DFT results

With DD-PBE0 on HSE06 geometries, we obtain for S on N's site next to Ti on Al's site in wurtzite AlN (P63mc) (charge 0, spin 1, about C3v symmetry, nucleus: S with 3 Al at 2.20 Å and 1 Ti at 2.35 Å, part of the defect, 2.35 Å from the atom with the most spin) a quadrupole coupling eQVzz/h of ³³S of 3.12 MHz and a net spin on the atom (in its Voronoi cell) of 0.073 electrons.
With r2SCAN on HSE06 geometries, we obtain for Nb on Hf's site next to S on O's site in monoclinic HfO2 (P21/c) (charge -1, spin 1, on the O site with 3 Hf at a mean 2.08 Å, about C1 symmetry, nucleus: S with 1 Nb at 2.34 Å, 3 Hf at 2.37 to 3.06 Å and 1 O at 2.69 Å, part of the defect, 2.34 Å from the atom with the most spin) a quadrupole coupling eQVzz/h of ³³S of -6.92 MHz and a net spin on the atom (in its Voronoi cell) of 0.054 electrons.
Calculations on a sulfur-on-carbon substitution (S_C) in 4H-silicon carbide (4H polytype, charge +1, spin 1/2, on the hexagonal site of C, about Cs symmetry, nucleus: S with 4 Si at 2.18 to 2.31 Å, part of the defect, 2.31 Å from the atom with the most spin) with r2SCAN on HSE06 geometries yield a quadrupole coupling eQVzz/h of ³³S of 5.03 MHz and a net spin on the atom (in its Voronoi cell) of 0.024 electrons.
Calculations on a sulfur substitutional paired with a platinum substitutional (S_Si–Pt_Si) in silicon-I (charge +1, spin 1/2, about C1 symmetry, nucleus: S with 3 Si at 2.33 Å and 1 Pt at 2.45 Å, part of the defect, 2.45 Å from the atom with the most spin) with HSE06 yield a quadrupole coupling eQVzz/h of ³³S of 15.7 MHz, a field-gradient asymmetry η of 0.01, a net spin on the atom (in its Voronoi cell) of 0.022 electrons, a net s spin on the atom (in its PAW sphere) of -0.001 electrons, a net p spin on the atom (in its PAW sphere) of -0.005 electrons and a net d spin on the atom (in its PAW sphere) of 0.005 electrons.